Simulation summary

the reaction Ru(acac)2* → Ru(acac)* + acac* on Ru(10-11), acac: acetylacetonate / rev-vdW-DF2 (remark: this method missed its lab check; no saddle, and the path may rise further) / energy of the proposed path's top above the adsorbed reactant: 1.15 eV
the reaction SiH3SiH2* → SiH3* + SiH2* on Si-terminated CoSi2(111) / r²SCAN+rVV10//rev-vdW-DF2 (remark: the same calculation in rev-vdW-DF2 missed its lab check; a bond is so stretched that an adsorbate may be little more than its pieces; no saddle was found on the path) / energy of the proposed path's top above the adsorbed reactant: 0.05 eV